Computed values

With Boltzmann equation in r2SCAN, we obtain for delafossite CuScO2 (space group R-3m) (temperature: 300) a r2SCAN phonon thermal conductivity κ_ph in the direction of poorest heat conduction at 300 K of 19.0 W/(m K), a mean relative spectral width of the phonon modes at 300 K from Boltzmann transport theory at the r²SCAN level of 1.76 % and a fractional contribution of intermode tunnelling to κ_ph at T = 300 K from the phonon Boltzmann equation in r2SCAN of 0.67 %.